Calculated properties

Compound & System & Functional & Average dynamical charge of La, Born (transverse) [e] & Average dynamical charge of Zr, Born (transverse) [e] & Average dynamical charge of Ta, Born (transverse) [e] & Average dynamical charge of O, Born (transverse) [e] \\
\hline
(La, Ta)-codoped t-ZrO2 (P42/nmc) with dopants on 6.25% and 6.25% of cation sites, respectively & clamped to the polar phase's (001) plane at -2% biaxial strain, in its own lowest orientation, one quasi-random Zr28La2Ta2O64 cell & r2SCAN+rVV10 & 4.29 & 5.45 & 6.12 & -2.71 \\